Crystal; Symmetry; System; Theory; Remark; Result
WC; P-6m2, #187; Pt impurity, rich limits from the elemental reference phases or the onset of spontaneous vacancy formation, neglecting secondary compound phases; RPBE on r2SCAN geometries; "the same calculation in r2SCAN missed its lab check; this route is in doubt"; "equilibrium E_a for C-vacancy-assisted diffusion from the ground-state site, W-rich 9.02 eV; Q (V_C mechanism, equilibrium, C-rich, from the most stable site) 10.24 eV"
ZrC; Fm-3m, #225; Cd impurity, rich limits from the elemental reference phases or the onset of spontaneous vacancy formation, neglecting secondary compound phases; optB86b-vdW on r2SCAN geometries; the same calculation in r2SCAN missed its lab check; "equilibrium E_a for C-vacancy-assisted diffusion from the ground-state site, Zr-rich 3.24 eV; Q (V_C mechanism, equilibrium, C-rich, from the most stable site) 4.48 eV"